DFT results

When a Zn atom (bonded to 4 O; 3.50 Å from the defect) at an O vacancy holding one H (charge +1; as H on metal; the missing O was bonded to 1 In, 1 Ga and 1 Zn; nearest metals Zn at 1.9 Å, In at 2.1 Å, Ga at 2.7 Å, Zn at 3.4 Å and Zn at 3.4 Å) in low-density non-crystalline InGaZnO$_{4}$ (mass density 5.53 g/cm³) is calculated with HSE06 on r²SCAN geometries (remark: such values missed their lab check; a learned potential made the glass; includes a lasting rearrangement of the glass), the electric quadrupole interaction constant C_Q(⁶⁷Zn) is 31.4 MHz.